{"formula": "Fe2IrNi5", "sg": "I4/mmm", "case": "at 16 GPa", "xc": "GGA-PBE", "spin polarisation of the electronic states near the Fermi level [%]": -33.44, "maximum site-projected spin moment [μ_B]": 2.823}
{"formula": "Bi4 Ca1 Mn2 Sr1", "sg": "P4mm, #99", "xc": "rSCAN", "remark": "not the ground state", "spin polarisation of the electronic states near the Fermi level [%]": -28.91, "maximum site-projected spin moment [μ_B]": 4.158}
{"formula": "Fe2Co3Ag3", "sg": "P4mm", "case": "+1.5% uniaxial strain along [001], other dimensions held", "xc": "GGA-PBE", "remark": "doubtful", "spin polarisation of the electronic states near the Fermi level [%]": -51.31}
{"formula": "C2 Pr1 Rh3", "sg": "P6/mmm, #191", "xc": "LDA", "spin polarisation of the electronic states near the Fermi level [%]": 81.85, "maximum site-projected spin moment [μ_B]": 2.010}